{"compound": "InLa3Pt8", "space_group": "R3m", "method": "DFT-r2SCAN", "nearest neighbours (Pt–Pt) [Å]": 2.73, "nearest neighbours (Pt–In) [Å]": 2.98, "nearest neighbours (La–Pt) [Å]": 3.10}
{"compound": "Ba2As", "space_group": "Fm-3m", "method": "r2SCAN+rVV10", "electrons per atom (filled shells, Ba 5p)": 6.0, "band centre from the Fermi level (filled shells, Ba 5p) [eV]": -14.71, "electrons per atom (filled shells, As 4s)": 1.8, "band centre from the Fermi level (filled shells, As 4s) [eV]": -10.34, "electrons per atom (filled shells, As 4p)": 4.9, "band centre from the Fermi level (filled shells, As 4p) [eV]": -2.47}
{"compound": "K3La3PtO8", "space_group": "R-3m", "method": "DFT-r2SCAN", "mean electron mass [electron masses]": 1.10}
{"compound": "BFeH2O10P2Sr", "space_group": "C2/c", "method": "r2SCAN+U", "electrons per atom (filled shells, P 3p)": 1.1, "band centre from the valence band top (filled shells, P 3p) [eV]": -5.00, "electrons per atom (filled shells, O 2p)": 5.1, "band centre from the valence band top (filled shells, O 2p) [eV]": -2.97}
{"compound": "AlI4LiO12", "space_group": "P-1", "method": "r2SCAN+rVV10", "electron mass (at 13° from [111]) [m_e]": 0.90, "electron mass (at 11° from [11−1]) [m_e]": 1.3, "electron mass (at 20° from the normal to the bc plane) [m_e]": 2.2}
{"compound": "MgIrIn", "space_group": "Fddd", "method": "DFT-r2SCAN", "states at the Fermi level per eV per atom of its element (Ir 5d)": 0.49, "states at the Fermi level per eV per atom of its element (In 5s)": 0.038, "states at the Fermi level per eV per atom of its element (In 5p)": 0.35}
{"compound": "Zr5RuRh2", "space_group": "Pbam", "method": "DFT-r2SCAN", "states at the Fermi level [per eV per atom]": 0.82}
{"compound": "NbTa6W3", "space_group": "P21/m", "method": "DFT-r2SCAN", "plasma frequency [eV]": 5.52, "rms Fermi velocity [×10⁵ m/s]": 4.61, "resistivity times mean free path [×10⁻¹⁶ Ω m²]": 8.12, "lowest plasma frequency [eV]": 5.16, "highest plasma frequency [eV]": 5.70, "resistivity times mean free path along best axis [×10⁻¹⁶ Ω m²]": 7.49}
{"compound": "Ga2In2Sc5", "space_group": "Cmce", "method": "DFT-r2SCAN", "states at the Fermi level per eV per atom of its element (Sc 3d)": 1.05, "states at the Fermi level per eV per atom of its element (In 5s)": 0.034, "states at the Fermi level per eV per atom of its element (In 5p)": 0.53, "states at the Fermi level per eV per atom of its element (Ga 4s)": 0.011, "states at the Fermi level per eV per atom of its element (Ga 4p)": 0.18}
{"compound": "Ba3Zn2In2", "space_group": "C2/m", "method": "DFT-r2SCAN", "nearest neighbours (Zn–Zn) [Å]": 2.62, "nearest neighbours (Zn–In) [Å]": 2.96, "nearest neighbours (Ba–Zn) [Å]": 3.38}
{"compound": "Ni2PdPt", "space_group": "Pmmm", "method": "DFT-r2SCAN", "volume [Å³ per atom]": 13.0}
{"compound": "Ba2GaS5Sb", "space_group": "Cmc21", "method": "r2SCAN+rVV10", "field gradient Vzz (Ga) [×10²¹ V/m²]": -4.04, "field gradient's asymmetry (Ga)": 0.32, "quadrupole coupling size (Ga) [MHz]": 16.7, "highest NQR line (Ga) [MHz]": 8.48, "field gradient Vzz (Sb) [×10²¹ V/m²]": -18.2, "field gradient's asymmetry (Sb)": 0.03}
{"compound": "AmRbS4", "space_group": "P4/nbm", "method": "r2SCAN+rVV10", "site moments (Am) [μB]": 5.97, "site moments (S) [μB]": -0.06}
{"compound": "Rb2CrF5", "space_group": "Pnma", "method": "r2SCAN+U", "elastic constant (C44) [GPa]": 23.3, "elastic constant (C55) [GPa]": 21.4, "elastic constant (C66) [GPa]": 21.8}
{"compound": "AgCl5V", "space_group": "C2/c", "method": "r2SCAN+U+rVV10", "effective density of valence states at 300 K [per cm³]": 1.5e+20, "distance to the next valence band of its spin [eV]": 0.13, "distance to the valence top of the other spin [eV]": 0.04}
{"compound": "Rb3Ag2SrF9", "space_group": "C2/m", "method": "DFT-r2SCAN", "hole mass (at 8° from the normal to the bc plane) [m_e]": 1.5, "hole mass (along b) [m_e]": 3.0, "hole mass (at 8° from c) [m_e]": 9.6}
{"compound": "CoFe2Pt9", "space_group": "P4/mmm", "method": "DFT-r2SCAN", "net moment [μB per atom]": 0.00}
{"compound": "Ba5Ga2Se8", "space_group": "Cmce", "method": "r2SCAN+rVV10", "electron density of states mass [m_e]": 0.53, "effective density of conduction states at 300 K [per cm³]": 9.6e+18, "distance to the next conduction band [eV]": 0.23, "hole mass [m_e]": 1.4, "hole density of states mass [m_e]": 2.1, "effective density of valence states at 300 K [per cm³]": 7.5e+19}
{"compound": "C13H22N2O2", "space_group": "P-1", "method": "r2SCAN+rVV10", "distance to the next valence band [eV]": 0.00}
{"compound": "Ga2InPt8", "space_group": "C2/m", "method": "DFT-r2SCAN", "states at the Fermi level per eV per atom of its element (Pt 5d)": 0.60, "states at the Fermi level per eV per atom of its element (In 5s)": 0.056, "states at the Fermi level per eV per atom of its element (In 5p)": 0.23, "states at the Fermi level per eV per atom of its element (Ga 4s)": 0.075, "states at the Fermi level per eV per atom of its element (Ga 4p)": 0.20}
{"compound": "MgS2O7", "space_group": "P-1", "method": "DFT-r2SCAN", "mean electron mass [electron masses]": 0.64}
{"compound": "Pd2Pt2P", "space_group": "Ccc2", "method": "DFT-r2SCAN", "volume [Å³ per atom]": 14.8}
{"compound": "GeKRbSSe2", "space_group": "C2/m", "method": "r2SCAN+rVV10", "electrons per atom (filled shells, Ge 4p)": 2.3, "electrons per atom (filled shells, Se 4p)": 4.7, "band centre from the valence band top (filled shells, Se 4p) [eV]": -1.56, "electrons per atom (filled shells, S 3p)": 4.9, "band centre from the valence band top (filled shells, S 3p) [eV]": -1.49}
{"compound": "MoRu2V8", "space_group": "C2/m", "method": "DFT-r2SCAN", "colour CIELAB (L*)": 82, "colour CIELAB (a*)": 0.00, "colour CIELAB (b*)": 2, "colour CIELAB (C*)": 2}
{"compound": "Bi3O2(AsO4)2", "space_group": "P-1", "method": "DFT-r2SCAN", "energy above hull [meV/atom]": 59, "cohesive energy [eV/atom]": 4.04, "density [g/cm³]": 7.42, "formation energy with spin-orbit coupling [eV/atom]": -1.204}
{"compound": "cadmium fluorosulfate (CdS2O6F2)", "space_group": "P-3", "method": "r2SCAN+rVV10", "field gradient Vzz (O) [×10²¹ V/m²]": 13.5, "field gradient's asymmetry (O)": 0.17, "quadrupole coupling size (O) [MHz]": 8.38, "highest NQR line (O) [MHz]": 2.50, "field gradient Vzz (F) [×10²¹ V/m²]": 24.6, "field gradient's asymmetry (F)": 0.00}
{"compound": "MnNiSe4", "space_group": "P2/m", "method": "r2SCAN+rVV10", "magnetisation [T]": 0.31, "spin polarisation at Fermi level [%]": 62}
{"compound": "AgCu2GeS4", "space_group": "I-42m", "method": "DFT-r2SCAN", "field gradient Vzz (Ge) [×10²¹ V/m²]": -1.20, "field gradient's asymmetry (Ge)": 0.00, "quadrupole coupling size (Ge) [MHz]": 5.67, "highest NQR line (Ge) [MHz]": 0.944, "field gradient Vzz (S) [×10²¹ V/m²]": 12.0, "field gradient's asymmetry (S)": 0.10}
{"compound": "NaCu2(SO4)2(OH)·H2O", "space_group": "Cm", "method": "r2SCAN shifted to the HSE06 gap", "onset of direct absorption at 1 per μm [eV]": 4.27, "calculated onset above band gap [eV]": 0.06, "onset of direct absorption at 10 per μm [eV]": 4.68, "direct absorption at 589 nm [per μm]": 0.00, "efficiency of an ideal solar cell 0.5 μm thick by direct absorption [%]": 0.0}
{"compound": "CdF8LiW", "space_group": "I-4", "method": "r2SCAN+U", "electron density of states mass [m_e]": 6.8, "effective density of conduction states at 300 K [per cm³]": 4.4e+20, "distance to the next conduction band of its spin [eV]": 1.15, "distance to the conduction bottom of the other spin [eV]": 0.20, "hole mass [m_e]": 9.1, "hole density of states mass [m_e]": 8.2}
{"compound": "Cl6LiNaPu", "space_group": "P-31c", "method": "r2SCAN+rVV10 shifted to the HSE06 gap", "refractive index at long wavelengths": 1.78, "electronic permittivity": 3.17, "refractive index at 589 nm": 1.82, "birefringence at long wavelengths": 0.057, "birefringence at 589 nm": 0.072, "Abbe number": 20}
{"compound": "Au2In2Sn", "space_group": "Cmcm", "method": "DFT-r2SCAN", "field gradient Vzz (Sn) [×10²¹ V/m²]": 2.64, "field gradient's asymmetry (Sn)": 0.52}